| Formula | System | Functional | Remark | Distance from central As to ligand H [angstrom] | R_As–N [angstrom] | Bond angle ∠(H–As–H) [deg] | H–As–N angle [deg] |
|---|---|---|---|---|---|---|---|
| gaseous AsH2(NEt2)⁺ | doublet, cation of: (diethylamino)arsine | ωB97X-D3(BJ) | the ion is at best metastable | 1.515 | 1.875 | 97 | 94 |